First-principles data

r²SCAN gives NiPt (space group Pmmm) a N(EF) with SOC of 1.13 per eV per atom and an E_coh (SOC) of 4.92 eV atom⁻¹. r²SCAN gives Al1 Au1 Hf1 (space group No. 189) a N(EF) with SOC of 0.31 per eV per atom.